First-principles data

Q: What does rev-vdW-DF2 give for the band of the symmetric C-H stretch of CH3 bonded to O (2 modes per cell) at the reacting site after the step O-Hf(OMe)3* + H2O → O-Hf(OH)(OMe)2* + MeOH (earlier: Hf(OMe)4 monomer binds at O-H and loses OMe as MeOH) on Q³ α-cristobalite SiO2(101) surface (4.9 SiOH nm⁻²) (1.6 nm² cell) (remark: not checked against measurements; the product may have lower forms)?
A: The infrared intensity (per cell, field normal to the surface) is 57 km/mol.